Simulation summary

Task: estimate the r2SCAN result for rhombohedral ordered GaP0.6As0.4 (No. 160) (remark: doubtful: it includes the strain energy of another functional's geometry).
Answer: heat of formation -0.48 eV/atom

Q: What does PBE give for orthorhombic molybdenum vanadium phosphide MoVP2 (No. 44)?
A: The density of states N(E) averaged over approximately E_F ± 0.2 eV is 0.547 states/eV per atom and the ⟨v_F⟩ is 3.551 10⁵ m/s.

Q: What does PBE give for a two-dimensional structure of ZrSSe (on the lattice of SnSSe) (remark: doubtful)?
A: The m_e* is 0.47 m_0.

Q: What does PBE+D3(BJ) give for monoclinic tungsten molybdenum tantalum telluride WMo2TaTe8 (No. 6)?
A: The ρ_calc is 8.982 g/cm^3, the mean nearest-neighbour distance is 2.741 Å, the lattice parameter a is 6.381 Å, the cell parameter along the b axis is 3.486 Å, the c-axis lattice parameter is 13.15 Å and the conventional unit cell angle β is 94.28 deg.

Task: estimate the PBEsol result for monoclinic AgInPBr (No. 10) (at 3 GPa).
Answer: density of states N(E) averaged over approximately E_F ± 0.4 eV 0.275 states/eV per atom

Q: What does PET-OMAD-S+D3(BJ) (machine-learned potential) give for wurtzite InSb (-0.5% biaxial strain in the (0001) plane)?
A: The elastic strain energy is 0.426 meV per atom and the average in-plane stress (tensile positive) is -0.418 GPa.

Q: What does PBE give for monoclinic Fe3Ir3AsP2 (No. 6)?
A: The first-shell ⟨d⟩ at the Ir site is 2.722 Å.

Q: What does PBE give for AlN (P63/mmc) (+0.75% uniaxial strain along [11-20])?
A: The m_h* (harmonic average over directions) is 0.658 m_0, the elastic strain energy is 0.743 meV per atom and the uniaxial stress (tension positive) is 3.793 GPa.

Task: estimate the PBEsol result for monoclinic lithium niobium arsenide Li7NbAs4 (No. 15).
Answer: m_e* 0.82 m_0

Q: What does PET-OMat-S+D3(BJ) (machine-learned potential) give for tetragonal yttrium aluminum gallium nitride YAlGa2N4 (No. 82)?
A: The VRH shear modulus G is 59.73 GPa, the Young's modulus E in the Hill approximation is 159.1 GPa, the elastic tensor component C11 is 227.8 GPa, the elastic tensor component C12 is 126.8 GPa, the elastic tensor component C13 is 134.6 GPa and the elastic tensor component C33 is 182.4 GPa.

Task: estimate the PBEsol result for hexagonal intermetallic SrLiSn (No. 194).
Answer: lattice parameter a 5.063 Å, c-axis lattice parameter 14.81 Å, ρ_calc 4.309 g/cm^3, mean nearest-neighbour distance 3.088 Å, shortest Li–neighbor distance in the first coordination shell 2.933 Å and longest center-to-vertex distance in the Li coordination polyhedron 2.933 Å

Task: estimate the LDA result for monoclinic tungsten molybdenum silicide W2MoSi6 (No. 12) (remark: doubtful: it includes the strain energy of another functional's geometry).
Answer: heat of formation -0.48 eV/atom

Task: estimate the PBE result for rhombohedral hafnium zirconium niobium nitride Hf2ZrNb2N5 (No. 166) (-1% biaxial strain in the (0001) plane).
Answer: average volume per atom 11.3 Å³/atom

Q: What does PET-OMAD-S (machine-learned potential) give for CdZn2Se3 (P3m1)?
A: The elastic tensor component C44 is 19.43 GPa, the polycrystalline Poisson's ratio ν (Hill average) is 0.326, the longitudinal sound speed in the polycrystalline material is 3.975 km/s, the speed of sound (shear waves, polycrystal) is 2.019 km/s and the Debye temperature Θ_D from the average sound velocity is 232.8 K.

Q: What does PBEsol give for wurtzite AlP (at 4 GPa) (remark: without LO-TO splitting)?
A: The top zone-centre optical mode is 455 cm^-1.

Q: What does LDA give for cubic intermetallic MgYAuPb (No. 216) (remark: doubtful: it includes the strain energy of another functional's geometry)?
A: The heat of formation is -0.54 eV/atom.

Task: estimate the r2SCAN result for GaSb (R-3m) (at 2 GPa).
Answer: elastic tensor component C44 9.41 GPa

Q: What does r2SCAN give for orthorhombic intermetallic W2CuPt (No. 25)?
A: The average volume per atom is 14.7 Å³/atom.

Task: estimate the PBE result for trigonal ordered ZnS0.5Se0.5 (No. 156).
Answer: ρ_calc 4.587 g/cm^3, mean nearest-neighbour distance 2.396 Å, lattice parameter a 3.948 Å, c-axis lattice parameter 25.93 Å and average distance from the Zn site to its 4 nearest neighbors 2.423 Å

Q: What does LDA give for orthorhombic manganese cobalt phosphide MnCoP (No. 62) (-2.25% biaxial strain in the (001) plane)?
A: The total magnetic moment per atom is 0.99 μB per atom.
As measured, unstrained MnCoP (Pnma) has a saturation moment per atom of 1 μB (approximate).

Q: What does LDA give for a two-dimensional structure of AgSbBr4?
A: The m_e* is 0.40 m_0.

Q: What does LDA give for orthorhombic titanium tungsten silicide TiWSi2 (No. 25)?
A: The heat of formation is -0.37 eV/atom.

Q: What does PBE+D3(BJ) give for orthorhombic niobium molybdenum sulfide NbMo3S8 (No. 25) (+1.2% biaxial strain in the (010) plane)?
A: The average volume per atom is 17.9 Å³/atom.

Task: estimate the PBE result for hexagonal Nb2CO (No. 187).
Answer: average volume per atom 11.4 Å³/atom